Simulation summary

| formula | space group | case | functional | remark | result |
|---|---|---|---|---|---|
| Ca2AuBi | Fm-3m | -0.75% biaxial strain in the (001) plane | DFT-r2SCAN | - | calculated smallest direct gap 0.217 eV |
| Cd3BeS3Te | P3m1 | - | PET-OMAD-S (machine-learned potential) | - | volume 24.1 Å³ per atom |
| β-Al2TiO5 | Cmcm | +1% uniaxial strain along [001] | DFT-PBEsol | - | volume 10.2 Å³ per atom |
| ZrTiCu2Si4 | P4mm | - | PET-OMAD-S (machine-learned potential) | - | volume 14.2 Å³ per atom |
| NaAg3SiSe4 | P-43m | on the lattice of NaAg3TiSe4 | DFT-r2SCAN | - | lowest optical phonon at the zone centre (negative if imaginary) -40.58 cm⁻¹; birefringence (extraordinary less ordinary index) 0.000 |
| YRh2Sn | I4/mmm | - | DFT-PBEsol | - | density of states within about 0.2 eV of the Fermi level 0.376 states/eV per atom; mean Fermi velocity 5.570 10⁵ m/s |
| WTlOI3Br | Cm | - | optB86b-vdW | doubtful: it includes the strain energy of another functional's geometry | energy of formation -1.02 eV per atom |
| La3ScS6 | P3m1 | - | PET-OMAD-S+D3(BJ) (machine-learned potential) | - | lowest optical phonon at the zone centre (negative if imaginary) 49.64 cm⁻¹ |